Simulation summary

N4 Sc5 (space group No. 166) by DFT (r2SCAN) => calculated density 4.01 g cm⁻³, energy relative to competing phases 16 meV atom⁻¹, cohesive energy (E$_{coh}$) 6.30 eV atom⁻¹, total DOS at the Fermi energy 0.28 per eV per atom